sodium aluminum titanium selenide NaAlTiSe4 (I-4, No. 82)
functional: optB88-vdW
calculated band gap: 1.40 eV